First-principles data

[RPBE on rescaled r2SCAN geometries] Ir (Fm-3m) (remark: not checked against measurements): bulk ballistic conductance per area at 300 K (along [110]) = 1.99 ×10¹⁵ S/m²
[RPBE on rescaled r2SCAN geometries] Rh (Fm-3m) (remark: not checked against measurements): bulk ballistic conductance per area at 300 K (along [001]) = 2.33 ×10¹⁵ S/m²
[r²SCAN] Al2Cu (I4/mcm) (remark: not checked against measurements): bulk ballistic conductance per area at 300 K (along [100]) = 0.928 ×10¹⁵ S/m²
[r²SCAN] Ag (Fm-3m) (remark: not checked against measurements): bulk ballistic conductance per area at 300 K (along [1-10]) = 0.907 ×10¹⁵ S/m²
[r2SCAN on rescaled PBEsol geometries] Pt (Fm-3m) (remark: not checked against measurements): bulk ballistic conductance per area at 300 K (along [001]) = 2.07 ×10¹⁵ S/m²
[PBEsol on rescaled r2SCAN geometries] AlIr (Pm-3m) (remark: not checked against measurements): bulk ballistic conductance per area at 300 K (along [10-1]) = 0.321 ×10¹⁵ S/m²
[PBEsol on rescaled r2SCAN geometries] IrSi (Pnma) (remark: not checked against measurements): bulk ballistic conductance per area at 300 K (along [100]) = 0.200 ×10¹⁵ S/m²
[r²SCAN] AlRu (Pm-3m) (remark: not checked against measurements): bulk ballistic conductance per area at 300 K (along [111]) = 1.39 ×10¹⁵ S/m²
[PBEsol on rescaled r2SCAN geometries] TaP (I41md) (remark: not checked against measurements): bulk ballistic conductance per area at 300 K (along [001]) = 0.0242 ×10¹⁵ S/m²
[PBEsol + non-self-consistent spin-orbit coupling on rescaled r2SCAN geometries] NbSi2 (P6222) (remark: not checked against measurements): bulk ballistic conductance per area at 300 K (along [2-1-10]) = 0.360 ×10¹⁵ S/m²
[r²SCAN] Au (Fm-3m) (remark: not checked against measurements): bulk ballistic conductance per area at 300 K (along [011]) = 0.902 ×10¹⁵ S/m²
[PBEsol + non-self-consistent spin-orbit coupling on rescaled r2SCAN geometries] TaSi2 (P6222) (remark: not checked against measurements): bulk ballistic conductance per area at 300 K (along [10-10]) = 0.359 ×10¹⁵ S/m²
[RPBE on rescaled r2SCAN geometries] NiSi2 (Fm-3m) (remark: not checked against measurements): bulk ballistic conductance per area at 300 K (along [100]) = 0.569 ×10¹⁵ S/m²
[PBEsol on rescaled r2SCAN geometries] CoSi (P213) (remark: not checked against measurements): bulk ballistic conductance per area at 300 K (along [10-1]) = 0.0761 ×10¹⁵ S/m²
[PBEsol on rescaled r2SCAN geometries] CoSi2 (Fm-3m) (remark: not checked against measurements): bulk ballistic conductance per area at 300 K (along [011]) = 0.804 ×10¹⁵ S/m²
[RPBE on rescaled r2SCAN geometries] TaAs (I41md) (remark: not checked against measurements): bulk ballistic conductance per area at 300 K (along [010]) = 0.0405 ×10¹⁵ S/m²
[PBEsol on rescaled r2SCAN geometries] Ta (Im-3m) (remark: not checked against measurements): bulk ballistic conductance per area at 300 K (along [001]) = 1.85 ×10¹⁵ S/m²
[PBEsol on rescaled r2SCAN geometries] Os (P63/mmc) (remark: not checked against measurements): bulk ballistic conductance per area at 300 K (along [10-10]) = 1.14 ×10¹⁵ S/m²
[PBEsol on rescaled r2SCAN geometries] Mo (Im-3m) (remark: not checked against measurements): bulk ballistic conductance per area at 300 K (along [111]) = 1.29 ×10¹⁵ S/m²
[RPBE on rescaled r2SCAN geometries] Al3Ti (I4/mmm), D022 structure (remark: not checked against measurements): bulk ballistic conductance per area at 300 K (along [1-10]) = 0.479 ×10¹⁵ S/m²
[GGA-PBEsol] AlCo (Pm-3m) (remark: not checked against measurements): bulk ballistic conductance per area at 300 K (along [100]) = 0.486 ×10¹⁵ S/m²
[PBEsol on rescaled r2SCAN geometries] AlTi (P4/mmm), indices of the four-atom cell (remark: not checked against measurements): bulk ballistic conductance per area at 300 K (along [1-10]) = 0.887 ×10¹⁵ S/m²
[r²SCAN] Cu (Fm-3m) (remark: not checked against measurements): bulk ballistic conductance per area at 300 K (along [1-21]) = 1.13 ×10¹⁵ S/m²
[PBEsol on rescaled r2SCAN geometries] TiN (Fm-3m) (remark: not checked against measurements): bulk ballistic conductance per area at 300 K (along [110]) = 1.27 ×10¹⁵ S/m²